Calculated properties

Compound & Space group & Functional & ΔH$_f$ [eV/atom] & observed \\
\hline
MnTi$_2$GeO$_6$ & P$\bar{3}$ & r2SCAN+U & -2.6 & - \\
gold vanadium selenide (AuVSe$_3$) & P2$_1$/m & r2SCAN+rVV10 & -0.5 & - \\
nickel cobalt iridium oxide (NiCoIr$_2$O$_6$) & I4$_1$/amd & r2SCAN+U & -1.0 & - \\
Ta2Mn3Co & R-3m & r2SCAN & -0.1 & - \\
SbSe$_3$ & C2 & r2SCAN+rVV10 & -0.1 & - \\
CaSi2Sb & P21/m & r2SCAN & -0.5 & - \\
lanthanum cobalt indium oxide (LaCoInO$_5$) & P2$_1$/c & r2SCAN+U & -2.1 & - \\
LaF3 & Pnma & r2SCAN & -4.5 & LaF3 (P-3c1): formation enthalpy = -421 kcal/mol (298 K) \\